MnPd5Sb (P4/mmm, #123)
functional: r²SCAN+SOC
Mn orbital magnetic moment (spin quantization axis along c): 0.016 Bohr magnetons
orbital contribution to the Mn magnetic moment with spins oriented along the a axis: 0.014 Bohr magnetons

Rb3AuSe2 (R-3c), 197Au Mössbauer spectrum
functional: r²SCAN+rVV10
Au quadrupole splitting: -5.72 mm/s
EFG tensor eigenvalue V_zz for Au: -53.9 ×10²¹ V/m²
electric field gradient asymmetry η at the gold nucleus: 0.00

FeCoZn2 (P4mm, #99)
functional: r²SCAN+SOC
magnetocrystalline anisotropy constant: -0.37 MJ/m³
MCA energy: -0.057 meV per magnetic atom

Ni2IrB (Cmcm, #63)
functional: r²SCAN
unsigned quadrupole coupling constant (QCC) of Ir: 153 MHz
highest NQR transition frequency for Ir: 76.9 MHz

La2RuSi2 (C2/m)
functional: r²SCAN
average volume per atom: 22.9 Å³/atom

ZrTaIr2 (Amm2)
functional: r²SCAN
electric field gradient asymmetry η at the tantalum nucleus: 0.18

Ti5Si3 (10-11)/CuRhO2 (10-14)
functional: r²SCAN+rVV10
remark: this method failed a lab check: work of separation
separation work: 5.69 J/m²

Sc4CN (C2/m)
functional: r²SCAN
3d orbital population per Sc atom (occupied states): 1.7
barycentre of the filled part of the Sc 3d band referenced to the Fermi energy: -2.05 eV
2p orbital population per C atom (occupied states): 3.5
barycentre of the filled part of the C 2p band referenced to the Fermi energy: -2.57 eV
2p orbital population per N atom (occupied states): 4.3
barycentre of the filled part of the N 2p band referenced to the Fermi energy: -4.17 eV

Ba6IrBi2 (P2_1/c, #14), Ir-193 Mossbauer data
functional: r²SCAN+rVV10
Ir quadrupole splitting: 0.82 mm/s
EFG tensor eigenvalue V_zz for Ir: 4.77 ×10²¹ V/m²
electric field gradient asymmetry η at the iridium nucleus: 0.88

CaPd6Au2 (P4_2/mnm, #136), Au-197 Mossbauer data
functional: r²SCAN
Au quadrupole splitting: -0.88 mm/s
EFG tensor eigenvalue V_zz for Au: -8.15 ×10²¹ V/m²
electric field gradient asymmetry η at the gold nucleus: 0.30

ZnBeSe2 (Cm, #8)
functional: r²SCAN
√⟨u²⟩ per Cartesian component for Zn at 298 K: 0.102 Å
√⟨u²⟩ per Cartesian component for Be at 298 K: 0.099 Å
√⟨u²⟩ per Cartesian component for Se at 298 K: 0.085 Å

AuI (P42/ncm)
functional: r²SCAN+SOC
thermoelectric power of the undoped crystal at 900 K: 1 μV/K

RuIr (Pmma)
functional: r²SCAN
unsigned quadrupole coupling constant (QCC) of Ir: 10.7 MHz
highest NQR transition frequency for Ir: 5.47 MHz

Ni2IrPd (Pmmm), 193Ir Mössbauer spectrum
functional: r²SCAN
Ir quadrupole splitting: 1.13 mm/s
EFG tensor eigenvalue V_zz for Ir: 7.30 ×10²¹ V/m²
electric field gradient asymmetry η at the iridium nucleus: 0.00

SrCaNF (R3m, #160), vacancy on the fluorine sublattice (V_F), in the growth that favours it most
functional: r²SCAN with HSE06 band edges
formation energy (E_F = E_g/2): 0.30 eV

Im-3m Nb(110) on Ia-3d Y3Al5O12(110)
functional: r²SCAN+rVV10
remark: this method failed a lab check: work of separation
separation work: 1.98 J/m²

Ti5Ni4Ir (P4/mmm, #123), Ir-193 Mossbauer data
functional: r²SCAN
Ir quadrupole splitting: -0.97 mm/s
EFG tensor eigenvalue V_zz for Ir: -6.28 ×10²¹ V/m²
electric field gradient asymmetry η at the iridium nucleus: 0.00

NaHgPO4 (Cmcm, #63)
functional: r²SCAN
EFG tensor eigenvalue V_zz for Hg: -44.5 ×10²¹ V/m²
electric field gradient asymmetry η at the mercury nucleus: 0.46

Sn(IO3)4 (P-1), interstitial O, in equilibrium with the phases into which the crystal would decompose
functional: r²SCAN+rVV10 with HSE06 band edges
charge-state +3 formation energy (E_F at the VB maximum): -1.61 eV
charge-state +1 formation energy (E_F at the VB maximum): -0.11 eV

AgAuCl4 (C2/c, #15)
functional: HSE06+SOC
Seebeck coefficient α without doping (third most conductive axis, T = 900 K): 310 μV/K

InAlIrO6 (P-31c)
functional: r²SCAN+SOC
orbital moment μ_L of Ir for spins parallel to [0.19 0 1]: -0.020 Bohr magnetons
orbital moment μ_L of O for spins parallel to [0.19 0 1]: 0.011 Bohr magnetons
Ir orbital magnetic moment (spin quantization axis along [120]): 0.001 Bohr magnetons
O orbital magnetic moment (spin quantization axis along [120]): 0.010 Bohr magnetons

bilayer with Bi2Te3 on top of MoSSe
functional: HSE06 with a spin-orbit shift
calculated energy gap of MoSSe: 1.938 eV
calculated energy gap of Bi2Te3: 0.439 eV

Cd2UOsO8 (Cmmm), 189Os Mössbauer spectrum
functional: r²SCAN
Mössbauer quadrupole coupling of osmium: 4.80 mm/s
EFG tensor eigenvalue V_zz for Os: 6.74 ×10²¹ V/m²
electric field gradient asymmetry η at the osmium nucleus: 0.51

CsTlNpF6 (P312, #149)
functional: r²SCAN
shortest Np–F distance: 2.17 Å
shortest Tl–F distance: 2.78 Å
shortest Cs–F distance: 3.03 Å

orthorhombic Ta2NiSe5
functional: r²SCAN+SOC
remark: The undoped crystal's own electrons and holes change the coefficient by 10 μV/K or more up to 10²⁰ per cm³ at 300 K, up to 10²¹ at 600 K and up to 10²¹ at 900 K, and the second set's often at heavier doping and lower temperature too. Those values, of which some even have their sign reversed, hang on the overlap, and on giving electrons and holes the same relaxation time. r2SCAN can close a real gap
undoped Seebeck coefficient at 300 K in the density-of-states scattering model: 8 μV/K

SrCa2Zn (Immm, #71)
functional: r²SCAN
average volume per atom: 36.2 Å³/atom

PtAuTeO6 (C2/c, #15), Au-197 Mossbauer data
functional: r²SCAN
Au quadrupole splitting: -1.39 mm/s
EFG tensor eigenvalue V_zz for Au: -12.6 ×10²¹ V/m²
electric field gradient asymmetry η at the gold nucleus: 0.47

Fe2GaAl (P4/mmm)
functional: r²SCAN
iron 3d density of states at the Fermi energy per eV per iron atom: 0.31
gallium 4s density of states at the Fermi energy per eV per gallium atom: 0.006
gallium 4p density of states at the Fermi energy per eV per gallium atom: 0.067
aluminum 3p density of states at the Fermi energy per eV per aluminum atom: 0.055

Y2AuGa2 (C2/m, #12), Au-197 Mossbauer data
functional: r²SCAN
Au quadrupole splitting: 2.39 mm/s
EFG tensor eigenvalue V_zz for Au: 22.4 ×10²¹ V/m²
electric field gradient asymmetry η at the gold nucleus: 0.17

VFeNiRu (Pmmm, #47)
functional: r²SCAN+SOC
Fe orbital moment for magnetization along the b axis: 0.059 Bohr magnetons
Ru orbital moment for magnetization along the b axis: 0.026 Bohr magnetons
orbital contribution to the Fe magnetic moment with spins oriented along the a axis: 0.055 Bohr magnetons

BiOI (001)/Ag2SeO4 (011) junction
functional: r²SCAN+rVV10 with HSE06 band edges
remark: this method missed its lab check
conduction band lineup (BiOI measured from Ag2SeO4): -0.95 eV

TaRh3Al2 (P4/mmm, #123)
functional: r²SCAN
lowest plasmon frequency: 17.16 eV
energy width ΔE of the hyperbolic window: 0.00 eV